Computed values

With r2SCAN ΔSCF, we obtain for an O atom (neighbours In at 2.06 Å (which has 4 O), In at 2.10 Å (6 O), In at 2.23 Å (5 O); 2.81 Å from the defect) at interstitial H (charge -1; as H on metal; nearest metals Zn at 1.6 Å, In at 1.9 Å, Ga at 3.4 Å, Zn at 3.5 Å and Zn at 3.5 Å) in amorphous oxide with a metal composition of In:Ga:Zn = 2:1:2 (remark: not checked against measurements; a learned potential made the glass; usually not the lowest form at this charge; without the cell's charged background, about 0.2 eV higher per unit of positive charge) a core-level O 1s binding-energy shift (relative to its element's mean in the defect-free film) of -0.81 eV.

With PBEsol ΔSCF on HSE06 geometries, we obtain for an O atom (bonded to 2 Al at 1.80 to 1.81 Å and 1 In at 2.25 Å; 2.3 Å from the defect's centre; 1.1 Å into the amorphous Al2O3 from the interface) at an In dangling bond (backed by two P and one O) (charge +1; 0.6 Å into the InP from the interface) in a stack of Al$_{2}$O$_{3}$ on InP(001) with In termination (remark: atoms' shifts narrowly missed their lab check; one small model of the interface; the defect has rebonded away from its first site) a core-level O 1s binding-energy shift (relative to the mean line inside the amorphous Al2O3 without the defect) of -0.21 eV, an initial-state part of the O 1s shift (relative to the mean line inside the amorphous Al2O3 without the defect) of 0.66 eV and a final-state (screening) part of the O 1s shift (relative to the mean line inside the amorphous Al2O3 without the defect) of -0.87 eV.

With LAK ΔSCF on r2SCAN geometries, we obtain for an O atom (neighbours Ga at 1.81 Å (which has 4 O), Ga at 1.87 Å (5 O), Ga at 2.03 Å (6 O); 3.82 Å from the defect) at interstitial H (charge -1; as H on metal; nearest metals Ga at 1.6 Å, Ga at 1.8 Å, Ga at 2.8 Å, Ga at 2.8 Å and Ga at 3.0 Å) in am-Ga$_{2}$O$_{3}$ (remark: not checked against measurements; a learned potential made the glass; usually not the lowest form at this charge; includes a lasting rearrangement of the glass; without the cell's charged background, about 0.2 eV higher per unit of positive charge) a core-level O 1s binding-energy shift (relative to its element's mean in the defect-free film) of 0.23 eV.

With PBEsol ΔSCF on HSE06 geometries, we obtain for an O atom (bonded to 4 Hf at 2.14 to 2.27 Å; 2.4 Å from the defect's centre; 5.1 Å into the monoclinic HfO2 from the interface) at an O vacancy (charge 0; 5.9 Å into the monoclinic HfO2 from the interface) in a stack of monoclinic HfO2(001) on amorphous SiO2 (remark: atoms' shifts narrowly missed their lab check; one small model of the interface) a core-level O 1s binding-energy shift (relative to the same atom without the defect) of 0.12 eV, an initial-state part of the O 1s shift (relative to the same atom without the defect) of 0.21 eV and a final-state (screening) part of the O 1s shift (relative to the same atom without the defect) of -0.09 eV.

Calculations on an O atom (neighbours Ga at 1.86 Å (which has 4 O), In at 2.03 Å (5 O), In at 2.10 Å (6 O)) in amorphous oxide with a metal composition of In:Ga:Zn = 10:1:1 (melt-quench model no. 7, without defects) with HSE06 ΔSCF on r2SCAN geometries (remark: not checked against measurements; a learned potential made the glass) yield a core-level O 1s binding-energy shift (relative to its element's mean in the defect-free film) of 0.18 eV.

Calculations on a hydroxyl's O at interstitial H (charge +1) in amorphous oxide with a metal composition of In:Ga:Zn = 3:1:2 with r2SCAN ΔSCF (remark: a learned potential made the glass; without the cell's charged background, about 0.2 eV higher per unit of positive charge; some sites aren't minima in HSE06; some sites include a lasting rearrangement of the glass) yield a core-level O 1s binding-energy shift (relative to its element's mean in the defect-free film, mean over 29 sites) of 1.47 eV, a core-level O 1s binding-energy shift (relative to its element's mean in the defect-free film, lowest of 29 sites) of 0.76 eV, a core-level O 1s binding-energy shift (relative to its element's mean in the defect-free film, highest of 29 sites) of 2.06 eV, a core-level O 1s binding-energy shift (relative to its element's mean in the defect-free film, mean over the 9 sites where it's bonded to 2 In and 1 Zn) of 1.53 eV and a core-level O 1s binding-energy shift (relative to its element's mean in the defect-free film, mean over the 6 sites where it's bonded to 3 In) of 1.54 eV.

Calculations on Al on La's site next to interstitial H in hexagonal La2O3 [P-3m1] (charge +1, atom: O with 5 La at 2.42 to 2.80 Å, 3.6 Å from the defect) with r2SCAN ΔSCF (remark: such values missed their lab check) yield a core-level O 1s binding-energy shift (relative to the same site in the perfect crystal) of -0.15 eV, a core-level O 1s binding-energy shift (relative to the mean over O's sites in the perfect crystal) of -0.41 eV, an initial-state part of the O 1s shift (relative to the same site in the perfect crystal) of -0.22 eV and a final-state (screening) part of the O 1s shift (relative to the same site in the perfect crystal) of 0.07 eV.

With HSE06 ΔSCF on r2SCAN geometries, we obtain for an O atom (neighbours Ga at 1.84 Å (which has 4 O), Ga at 1.89 Å (4 O), Zn at 2.03 Å (4 O)) in gallium zinc oxide (amorphous, 1 Ga per 1 Zn) (melt-quench model no. 8, without defects) (remark: not checked against measurements; a learned potential made the glass) a core-level O 1s binding-energy shift (relative to its element's mean in the defect-free film) of 0.30 eV.

Calculations on an O atom (of a hydroxyl; neighbours Ga at 1.88 Å (which has 5 O), Zn at 2.01 Å (5 O); H at 0.972 Å; 0.97 Å from the defect) at interstitial H (charge -1; as a hydroxyl; nearest metals Ga at 2.4 Å, Zn at 2.5 Å, Zn at 2.7 Å, Ga at 3.2 Å and Ga at 3.2 Å) in gallium zinc oxide (amorphous, 2 Ga per 1 Zn) with r2SCAN ΔSCF (remark: a learned potential made the glass; metals trap two of the electrons; without the cell's charged background, about 0.2 eV higher per unit of positive charge) yield a core-level O 1s binding-energy shift (relative to its element's mean in the defect-free film) of 1.20 eV.

With LAK ΔSCF on r2SCAN geometries, we obtain for a hydroxyl's O at interstitial H (charge -1; with two electrons trapped on metals) in indium gallium oxide (amorphous, 1 In per 2 Ga) (remark: a learned potential made the glass; without the cell's charged background, about 0.2 eV higher per unit of positive charge; some sites may ionize in a larger cell; some sites aren't minima in HSE06; most sites include a lasting rearrangement of the glass; most sites are probably less stable than at charge +1) a core-level O 1s binding-energy shift (relative to its element's mean in the defect-free film, mean over 33 sites) of 0.99 eV, a core-level O 1s binding-energy shift (relative to its element's mean in the defect-free film, lowest of 33 sites) of 0.30 eV, a core-level O 1s binding-energy shift (relative to its element's mean in the defect-free film, highest of 33 sites) of 2.26 eV, a core-level O 1s binding-energy shift (relative to its element's mean in the defect-free film, mean over the 6 sites where it's bonded to 2 Ga) of 1.11 eV, a core-level O 1s binding-energy shift (relative to its element's mean in the defect-free film, mean over the 4 sites where it's bonded to 2 In) of 0.45 eV and a core-level O 1s binding-energy shift (relative to its element's mean in the defect-free film, mean over the 4 sites where it's bonded to 2 In and 1 Ga) of 1.10 eV.

With r2SCAN ΔSCF on HSE06 geometries, we obtain for an added O atom (bonded to 2 Si at 1.62 Å with an angle of 150°; 2.4 Å into the amorphous Si3N4 from the interface) at interstitial O (charge 0; 2.4 Å into the amorphous Si3N4 from the interface) in a stack of SiO$_{2}$/Si$_{3}$N$_{4}$ (remark: atoms' shifts narrowly missed their lab check; one small model of the interface; atoms move off their sites; includes this model's interface dipole) a core-level O 1s binding-energy shift (relative to the mean line inside the amorphous SiO2 without the defect) of -0.72 eV.

Calculations on an O atom (bonded to C, and to Hf of the surface; accepting an H bond from O) of intact adsorbed acetylacetone (enol) on F-terminated amorphous HfO$_{2}$ (6.7 F nm⁻²) (coverage 0.84 × 10¹⁴ cm⁻²) with HSE06 ΔSCF on r2SCAN+rVV10 geometries (remark: not checked against measurements; one small patch, and a learned potential made the glass; the surface is metastable, as it has a lower form) yield a core-level O 1s binding-energy shift (relative to O bonded to C in gaseous Hacac) of 1.21 eV.